- Co1 Sn3 Y2 (space group Cm): PET-OMat-S (machine-learned potential) shear modulus (VRH average) 28.52 GPa, E_VRH 75.45 GPa, ν_VRH 0.323, longitudinal sound speed in the polycrystalline material 3.950 km/s, polycrystalline shear wave velocity 2.021 km/s, θD from elastic constants 235.3 K
- Cs2NaGaBr6 (space group Fm-3m), on the lattice of Cs2NaInBr6: r2SCAN+D3(BJ)-ATM low-frequency dielectric constant 9.6